{"formula": "Ba3CrPu2O9 (barium chromium plutonium oxide)", "sg": "P3m1", "xc": "r2SCAN+U", "plutonium 5f occupation number per atom": 4.8, "occupied Pu 5f band center relative to the valence band maximum [eV]": -1.67, "oxygen 2p occupation number per atom": 4.9, "occupied O 2p band center relative to the valence band maximum [eV]": -2.66}
{"formula": "Ca2CuSi (calcium copper silicide)", "sg": "Amm2", "xc": "DFT-r2SCAN", "copper 3d occupation number per atom": 9.8, "occupied Cu 3d band center relative to the Fermi level [eV]": -3.39, "silicon 3p occupation number per atom": 4.1, "occupied Si 3p band center relative to the Fermi level [eV]": -2.22}
{"formula": "MgCoAs2O7", "sg": "P21/c", "xc": "r2SCAN+U", "oxygen 2p occupation number per atom": 5.1, "occupied O 2p band center relative to the valence band maximum [eV]": -3.28}
{"formula": "Pt-Pd-Ga compound Pt2PdGa", "sg": "Fmmm", "xc": "DFT-r2SCAN", "gallium 4p occupation number per atom": 2.1, "occupied Ga 4p band center relative to the Fermi level [eV]": -4.46}
{"formula": "CuZn4Ga", "sg": "I4/mcm", "xc": "DFT-r2SCAN", "gallium 4p occupation number per atom": 3.4, "occupied Ga 4p band center relative to the Fermi level [eV]": -3.70}
{"formula": "Th2AmO6 (thorium americium oxide)", "sg": "P-3m1", "xc": "DFT-r2SCAN", "americium 5f occupation number per atom": 5.8, "occupied Am 5f band center relative to the valence band maximum [eV]": -1.46, "oxygen 2p occupation number per atom": 4.7, "occupied O 2p band center relative to the valence band maximum [eV]": -2.84}
{"formula": "CuGaRhO4 (copper gallium rhodium oxide)", "sg": "Imma", "xc": "r2SCAN+U", "copper 3d occupation number per atom": 9.3, "occupied Cu 3d band center relative to the valence band maximum [eV]": -3.58, "gallium 4s occupation number per atom": 0.5, "occupied Ga 4s band center relative to the valence band maximum [eV]": -6.47, "gallium 4p occupation number per atom": 0.7, "occupied Ga 4p band center relative to the valence band maximum [eV]": -5.21}
{"formula": "Sc3TaNb2C6 (scandium tantalum niobium carbide)", "sg": "C2/m", "xc": "DFT-r2SCAN", "scandium 3d occupation number per atom": 1.8, "tantalum 5d occupation number per atom": 3.6, "niobium 4d occupation number per atom": 3.8, "carbon 2p occupation number per atom": 3.3, "occupied C 2p band center relative to the Fermi level [eV]": -2.82}
{"formula": "Nb-Cr-Ru compound Nb4CrRu3", "sg": "P4/mmm", "xc": "DFT-r2SCAN", "niobium 4d occupation number per atom": 4.1, "occupied Nb 4d band center relative to the Fermi level [eV]": -3.17, "chromium 3d occupation number per atom": 5.2, "occupied Cr 3d band center relative to the Fermi level [eV]": -1.81, "ruthenium 4d occupation number per atom": 7.3, "occupied Ru 4d band center relative to the Fermi level [eV]": -3.44}
{"formula": "TlCd2PaO6 (thallium cadmium protactinium oxide)", "sg": "R3", "xc": "DFT-r2SCAN", "thallium 6s occupation number per atom": 0.8, "occupied Tl 6s band center relative to the valence band maximum [eV]": -5.26, "thallium 6p occupation number per atom": 0.7, "occupied Tl 6p band center relative to the valence band maximum [eV]": -3.04, "cadmium 4d occupation number per atom": 9.9, "occupied Cd 4d band center relative to the valence band maximum [eV]": -6.51}
{"formula": "Ag-Au-Zn compound AgAu6Zn4", "sg": "I-42m", "xc": "DFT-r2SCAN", "silver 4d occupation number per atom": 9.8, "occupied Ag 4d band center relative to the Fermi level [eV]": -5.24, "gold 5d occupation number per atom": 9.8, "occupied Au 5d band center relative to the Fermi level [eV]": -4.71, "zinc 3d occupation number per atom": 10, "occupied Zn 3d band center relative to the Fermi level [eV]": -7.67}
{"formula": "YMo2Ge2C", "sg": "P4/mmm", "xc": "DFT-r2SCAN", "yttrium 4d occupation number per atom": 2.0, "occupied Y 4d band center relative to the Fermi level [eV]": -3.16, "molybdenum 4d occupation number per atom": 5.3, "occupied Mo 4d band center relative to the Fermi level [eV]": -3.04, "germanium 4s occupation number per atom": 1.3, "occupied Ge 4s band center relative to the Fermi level [eV]": -9.70}
{"formula": "C6H8BaO10S2", "sg": "P-1", "xc": "r2SCAN+rVV10", "oxygen 2p occupation number per atom": 4.9, "occupied O 2p band center relative to the valence band maximum [eV]": -4.28, "sulfur 3p occupation number per atom": 1.4, "occupied S 3p band center relative to the valence band maximum [eV]": -7.26}
{"formula": "LuFe2Si2 (lutetium iron silicide)", "sg": "I4/mmm", "xc": "DFT-r2SCAN", "silicon 3p occupation number per atom": 3.2, "occupied Si 3p band center relative to the Fermi level [eV]": -3.74}
{"formula": "NaTlMn2I8 (sodium thallium manganese iodide)", "sg": "P-3", "xc": "r2SCAN+U+rVV10", "thallium 6s occupation number per atom": 2.0, "occupied Tl 6s band center relative to the Fermi level [eV]": -4.63, "thallium 6p occupation number per atom": 0.7, "manganese 3d occupation number per atom": 5.3, "occupied Mn 3d band center relative to the Fermi level [eV]": -3.69, "iodine 5p occupation number per atom": 5.4}
{"formula": "C13H7Cl3O2", "sg": "P-1", "xc": "r2SCAN+rVV10", "carbon 2p occupation number per atom": 2.7, "occupied C 2p band center relative to the valence band maximum [eV]": -4.68, "hydrogen 1s occupation number per atom": 0.7, "occupied H 1s band center relative to the valence band maximum [eV]": -5.50, "oxygen 2p occupation number per atom": 4.5, "occupied O 2p band center relative to the valence band maximum [eV]": -4.05}
{"formula": "La-Cu-In compound La2Cu3In5", "sg": "Ibam", "xc": "DFT-r2SCAN", "indium 5s occupation number per atom": 1.1, "occupied In 5s band center relative to the Fermi level [eV]": -5.68, "indium 5p occupation number per atom": 2.3, "occupied In 5p band center relative to the Fermi level [eV]": -2.55}
{"formula": "skutterudite PrRu4Sb12", "xc": "DFT-r2SCAN", "antimony 5p occupation number per atom": 3.2, "occupied Sb 5p band center relative to the Fermi level [eV]": -2.81}
{"formula": "wurtzite mercury sulfide", "xc": "r2SCAN+rVV10", "mercury 5d occupation number per atom": 10, "occupied Hg 5d band center relative to the Fermi level [eV]": -6.52, "sulfur 3p occupation number per atom": 5.0, "occupied S 3p band center relative to the Fermi level [eV]": -2.80}
{"formula": "AgPO2F2", "sg": "C2/c", "xc": "DFT-r2SCAN", "fluorine 2p occupation number per atom": 5.5, "occupied F 2p band center relative to the valence band maximum [eV]": -6.74}
{"formula": "Cs3Rh2O6", "sg": "R-3", "xc": "DFT-r2SCAN", "cesium 5p occupation number per atom": 5.9, "occupied Cs 5p band center relative to the Fermi level [eV]": -8.15, "rhodium 4d occupation number per atom": 6.9, "occupied Rh 4d band center relative to the Fermi level [eV]": -3.79, "oxygen 2p occupation number per atom": 4.9, "occupied O 2p band center relative to the Fermi level [eV]": -3.08}
{"formula": "Ni-Ru-Ir compound NiRu2Ir3", "sg": "P21/m", "xc": "DFT-r2SCAN", "nickel 3d occupation number per atom": 8.8, "occupied Ni 3d band center relative to the Fermi level [eV]": -2.10, "ruthenium 4d occupation number per atom": 7.2, "occupied Ru 4d band center relative to the Fermi level [eV]": -3.40, "iridium 5d occupation number per atom": 7.8, "occupied Ir 5d band center relative to the Fermi level [eV]": -3.92}
{"formula": "Cs2KNpCl6", "sg": "R-3m", "xc": "r2SCAN+U", "cesium 5p occupation number per atom": 6.0, "occupied Cs 5p band center relative to the valence band maximum [eV]": -8.70, "potassium 3p occupation number per atom": 6.0, "occupied K 3p band center relative to the valence band maximum [eV]": -13.13, "neptunium 6d occupation number per atom": 1.7, "neptunium 5f occupation number per atom": 4.2}
{"formula": "C16H24CoKO10", "sg": "R3", "xc": "r2SCAN+rVV10", "carbon 2p occupation number per atom": 2.6, "occupied C 2p band center relative to the valence band maximum [eV]": -5.74, "oxygen 2p occupation number per atom": 4.5, "occupied O 2p band center relative to the valence band maximum [eV]": -4.90}